First-principles data

* β-Ga2O3 (C2/m) with La on 1.67% of the Ga sites (6.3×10²⁰ cm⁻³), periodic array of neutral dopants, site beside 6 O, at the undoped r2SCAN lattice: r2SCAN (remark: not checked against measurements) mean linear lattice strain if the cell were freed 0.398 %, lattice strain along a if the cell were freed 0.448 %, lattice strain along b if the cell were freed 0.527 %, lattice strain normal to a and b if the cell were freed 0.221 %, linear lattice strain per dopant density 6.28 Å³, calculated change in the band gap from the dopants' lattice strain alone -0.094 eV